TmRuP (Pnma), (101) surface
functional: DFT (r2SCAN)
ΔE_ads of undissociated N2 at the r²SCAN level: -1.55 eV

Ta3B2 (P4/mbm), (201) surface
functional: DFT (r2SCAN)
ΔE_ads of undissociated N2 at the r²SCAN level: -1.53 eV

Ir4Ge5 (P-4c2), (112) surface
functional: DFT (r2SCAN)
ΔE_ads of undissociated N2 at the r²SCAN level: -0.95 eV

Pr3InO (1 0 0) surface (Pm-3m)
functional: DFT (r2SCAN)
ΔE_ads of undissociated N2 at the r²SCAN level: -2.20 eV

CrB-type ScSi (0 1 0) surface
functional: DFT (r2SCAN)
ΔE_ads of undissociated N2 at the r²SCAN level: -0.52 eV

ScPd2 (0 0 1) surface (Fddd)
functional: DFT (r2SCAN)
ΔE_ads of undissociated N2 at the r²SCAN level: -0.35 eV

FeCo6 (0 1 0) surface (C2/m)
functional: DFT (r2SCAN)
ΔE_ads of undissociated N2 at the r²SCAN level: -0.31 eV

MgHfB4 (10-12) surface (P6/mmm)
functional: DFT (r2SCAN)
ΔE_ads of undissociated N2 at the r²SCAN level: -0.71 eV